Computed values

orthorhombic CoRu3Ni3 [Imm2, orthorhombic]
functional: PET-OMat-S (machine-learned potential)
bulk modulus: 220 GPa

trigonal Ti3Cr3C4 [P3m1, trigonal]
functional: PET-OMat-S (machine-learned potential)
volume: 11 Å³/atom

SrLi2Se2 [C2/c]
functional: WC
hole mass (harmonic mean over directions): 0.518 m_e

Cu2O [Pn-3m], +4.5% shear strain between [110] and [001]
functional: hybrid DFT (HSE06)
theoretical band gap: 1.9 eV
observed: unstrained Cu2O (Pn-3m): band gap 2.0 eV (bulk)

MnP-type IrSi, biaxially strained by +1.5% in the (001) plane
functional: hybrid DFT (HSE06)
theoretical band gap: 0.0 eV

rhombohedral Pb2TiBiSe6 [R-3, rhombohedral], biaxially strained by -3% in the (0001) plane
functional: revTPSS
theoretical band gap: 0.0 eV

ZrSnSi2O8 [I-4], +1.5% biaxial strain in the (001) plane
functional: DFT-LDA
remark: doubtful
hole mass (harmonic mean over directions): 1.562 m_e

Ba2LaRuO6 [P-1]
functional: DFT (r2SCAN)
theoretical band gap: 1.0 eV

6R-TaSe2 [R3m], -0.5% biaxial strain in the (0001) plane
functional: HSE06+D3(BJ)
theoretical band gap: 0.0 eV
observed: unstrained TaSe2 (phase not stated): band gap 0 eV (a metal, no gap)

orthorhombic ordered BaS0.25Se0.75 [Cmmm, orthorhombic]
functional: DFT-LDA
theoretical smallest direct gap: 1.689 eV

C14H8N2Se3 [Pca21], at 2 GPa
functional: r2SCAN+D3(BJ)
theoretical smallest direct gap: 1.322 eV

tetragonal TiIrRhIn [I-4m2, tetragonal]
functional: PET-MAD-S 1.6 (machine-learned potential)
shear modulus (Hill average): 80.43 GPa
Young's modulus (Hill average): 212.5 GPa
elastic constant C11: 267.0 GPa
elastic constant C12: 145.9 GPa
elastic constant C13: 167.0 GPa
elastic constant C33: 298.8 GPa

orthorhombic SbN2F5 [Immm, orthorhombic]
functional: GW (G₀W₀@HSE06)
theoretical smallest direct gap: 9.941 eV

tetragonal Mn5Fe2Co3 [P4/mmm, tetragonal]
functional: SevenNet-l3i5 (machine-learned potential)
remark: doubtful: it relaxed to a cell whose proportions differ from the given one's by over 8%
volume: 11 Å³/atom

monoclinic Pb5Se5Te [C2/m, monoclinic]
functional: DFT (PBEsol)
volume: 30 Å³/atom

orthorhombic CuInGaTe4 [P222, orthorhombic]
functional: SevenNet-0 (machine-learned potential)
remark: doubtful: it relaxed to a cell whose proportions differ from the given one's by over 8%
shear modulus (Hill average): 8.54 GPa
Young's modulus (Hill average): 23.30 GPa
Poisson's ratio (Hill average): 0.365
longitudinal speed of sound in a polycrystal: 2.679 km/s
transverse speed of sound in a polycrystal: 1.237 km/s
elastic Debye temperature: 130.3 K